Simulation summary

crystal	symmetry	method	calculated E$_{g}$,dir − E$_{g}$ (GLLB-SC) [eV]
tetragonal MgHgCd$_{2}$Se$_{4}$	I-42m, #121	GLLB-SC	0.00